Calculated properties

We ran PBEsol on interfacial diffusion of Re at the Mo(110)/β-Si₃N₄(0001) coincidence interface (matched at 15:2 surface cells, rotated by 19.5°, Si3N4 strained by 3.6% and 1.5%) (remark: the same calculation in r2SCAN missed its lab check; an idealized interface) and found that its migration energy of the Re–vacancy pair on Mo sites along [1̄11] is 2.98 eV, its migration energy of the Re–vacancy pair on Mo sites along [11̄2] is 2.98 eV, its Em of the Re interstitial/interstitialcy along [1̄11] is 4.93 eV and its Em of the Re interstitial/interstitialcy along [11̄2] is 4.54 eV.